Computed values

[HSE06 ΔSCF] SiO2 on Si(001) under 1.5% in-plane biaxial tension, Si atom (bonded to 3 Si at 2.36 to 2.49 Å; 2.1 Å from the defect's centre; 8.6 Å into the Si from the interface) at a Si vacancy (charge 0; 7.6 Å into the Si from the interface) in a stack (remark: atoms' shifts narrowly missed their lab check; one small model of the interface; the frozen core made Si's shifts 12% too large in test molecules): ΔBE(Si 2p) vs. the interior mean of defect-free Si = 0.06 eV
[r2SCAN ΔSCF on HSE06 geometries] SiO2 on (1-100)-oriented SiC (4H polytype), Si atom (bonded to 4 O at 1.61 to 1.66 Å; 3.1 Å from the defect's centre; 2.0 Å into the amorphous SiO2 from the interface) at a Si dangling bond (backed by three C) (charge -1; 0.2 Å into the 4H-SiC from the interface) in a stack (remark: atoms' shifts narrowly missed their lab check; one small model of the interface; the frozen core made Si's shifts 12% too large in test molecules; includes this model's interface dipole): ΔE_B(Si 2p) relative to the mean E_B inside the 4H-SiC without the defect = 1.20 eV
[PBEsol ΔSCF on HSE06 geometries] HfSiO4-on-silicon system with (001) substrate orientation, Si atom (bonded to 3 O at 1.62 to 1.65 Å and 1 Si at 2.39 Å; 1.2 Å from the defect's centre; 6.1 Å into the amorphous HfSiO4 from the interface) at an O vacancy (charge 0; 5.7 Å into the amorphous HfSiO4 from the interface) in a stack (remark: atoms' shifts narrowly missed their lab check; one small model of the interface; the frozen core made Si's shifts 12% too large in test molecules): defect-induced shift in the Si 2p binding energy of the same atom = -0.52 eV, Si 2p ΔBE, initial-state part (with defect minus without, same atom) = -0.10 eV, final-state component of the Si 2p CLS vs. the same atom in the defect-free cell = -0.42 eV
[PBEsol ΔSCF on HSE06 geometries] SiO2/Si3N4 interface, Si atom (bonded to 2 O at 1.62 to 1.63 Å, 1 N at 1.73 Å and 1 Si at 2.38 Å; 1.4 Å from the defect's centre; 0.5 Å into the amorphous SiO2 from the interface) at an O vacancy (charge 0; 0.4 Å into the amorphous SiO2 from the interface) in a stack (remark: atoms' shifts narrowly missed their lab check; one small model of the interface; the frozen core made Si's shifts 12% too large in test molecules; includes this model's interface dipole): E_B − ⟨E_B⟩ for Si 2p (average taken inside the amorphous Si3N4 without the defect) = 0.15 eV, Si 2p initial-state shift with respect to the average binding energy in the interior of the amorphous Si3N4 without the defect = -0.08 eV, final-state relaxation component of the silicon 2p photoemission shift from the average line inside the amorphous Si3N4 before the defect is introduced = 0.23 eV
[HSE06 ΔSCF] Si4O5N2-on-silicon system with (001) substrate orientation, Si atom (bonded to 2 N at 1.80 to 1.88 Å and 2 Si at 2.40 to 2.51 Å; 1.6 Å from the defect's centre; 1.5 Å into the amorphous Si4O5N2 from the interface) at an N vacancy (charge 0; spin moment 1 μB; 1.6 Å into the amorphous Si4O5N2 from the interface) in a stack (remark: atoms' shifts narrowly missed their lab check; one small model of the interface; the mean of any spin-split line; the carrier is trapped on other atoms nearby; the frozen core made Si's shifts 12% too large in test molecules): defect-induced shift in the Si 2p binding energy of the same atom = -0.24 eV
[r2SCAN ΔSCF] 4H-CSi, complex of a Si-on-C antisite defect and the O interstitial, 4H polytype, charge 0, on the C site with 4 Si at 1.89 Å, atom: Si with 1 O at 1.61 Å and 3 Si at 2.11 to 2.14 Å, part of the defect (remark: such values missed their lab check; the frozen core may make Si's shifts 10 to 20% too large): ΔE_B(Si 2p) relative to the perfect-crystal Si site average = -2.29 eV, Si 2p initial-state CLS vs. site-averaged Si in the defect-free host = -2.12 eV, core-hole screening component of the Si 2p XPS chemical shift with respect to the mean over silicon sites in the defect-free crystal = -0.17 eV
[r2SCAN ΔSCF on HSE06 geometries] m-HfO2(001)/a-SiO2 heterostructure, Si atom (bonded to 4 O at 1.57 to 1.75 Å; 2.6 Å from the defect's centre; 1.1 Å into the amorphous SiO2 from the interface) at an O vacancy (charge +2; 1.9 Å into the amorphous SiO2 from the interface) in a stack (remark: atoms' shifts narrowly missed their lab check; one small model of the interface; includes a wider rearrangement of the stack; the frozen core made Si's shifts 12% too large in test molecules): E_B − ⟨E_B⟩ for Si 2p (average taken inside the amorphous SiO2 without the defect) = 0.76 eV